Simulation summary

formula; symmetry; system; method; remark; result
BaSrF2; R-3m; (11-20) surface, 8.8 Å film; DFT-PBEsol; -; DOS near E_F (about ±0.2 eV) 0.332 states/eV per atom
CaLa4N4; I4/m, tetragonal; (001) surface plane, 5.3 Å film; DFT-PBEsol; -; DOS near E_F (about ±0.2 eV) 0.444 states/eV per atom
AsMo; P-6m2, hexagonal; -; rMS-RPBEl; -; "DOS near E_F (about ±0.2 eV) 0.438 states/eV per atom; average Fermi velocity 5.587 10⁵ m/s"
CoSnZn; Ama2, orthorhombic; (100) surface plane, 10.3 Å film; r²SCAN+rVV10; -; DOS near E_F (about ±0.2 eV) 0.607 states/eV per atom
Fe2PdPt; P4/mmm, tetragonal; (110) surface plane, 9.5 Å film; hybrid DFT (HSE06); doubtful: the run may have ended in a false, metastable or unconverged electronic or spin state; "DOS near E_F (about ±0.2 eV) 0.353 states/eV per atom; spin polarization P close to the Fermi level -42.49 %; highest spin magnetic moment among all atomic sites 3.565 Bohr magnetons"
GeMnSc; P4/nmm, tetragonal; (001) surface plane, 13.4 Å film; DFT-PBEsol; -; "DOS near E_F (about ±0.2 eV) 0.543 states/eV per atom; spin polarization P close to the Fermi level -33.68 %; highest spin magnetic moment among all atomic sites 2.070 Bohr magnetons"
CaCuP2; -; (100) film, about 10 Å thick (on the ordered crystal's own axes), with Sr for the outermost Ca; HSEsol; doubtful; DOS near E_F (about ±0.2 eV) 0.257 states/eV per atom
Al8Ir2Rh; Immm, orthorhombic; (001) surface plane, 11.4 Å film; SOGGA; -; DOS near E_F (about ±0.2 eV) 0.336 states/eV per atom
AuCuRh2Sc4; R-3m, rhombohedral; (10-10) surface plane, 5.3 Å film; SOGGA; -; DOS near E_F (about ±0.2 eV) 0.845 states/eV per atom
Ca2Mg3Y; P4/mmm, tetragonal; -; DFT (LDA); -; DOS near E_F (about ±0.2 eV) 1.052 states/eV per atom
Ge2Pd7Sn; I4/mmm, tetragonal; (100) surface plane, 8.0 Å film; DFT (r2SCAN); -; DOS near E_F (about ±0.2 eV) 0.429 states/eV per atom
AgAuHfZr; P4mm, tetragonal; (110) surface plane, 4.9 Å film; SCAN+rVV10; -; DOS near E_F (about ±0.2 eV) 0.934 states/eV per atom
BaHg2; Imma; (110) surface, 8.6 Å film; WC; -; DOS near E_F (about ±0.2 eV) 0.735 states/eV per atom
BaSn3; -; (0001)-oriented film, about 8 Å thick; DFT (r2SCAN); -; DOS near E_F (about ±0.2 eV) 0.634 states/eV per atom
Fe4GaZn; C2/m, monoclinic; (100) surface plane, 14.0 Å film; hybrid DFT (HSE06); -; "DOS near E_F (about ±0.2 eV) 0.250 states/eV per atom; spin polarization P close to the Fermi level -8.83 %; highest spin magnetic moment among all atomic sites 3.095 Bohr magnetons"
AgGe2La2Pd; P-6m2, hexagonal; (11-20) surface plane, 11.0 Å film; WC; -; DOS near E_F (about ±0.2 eV) 0.721 states/eV per atom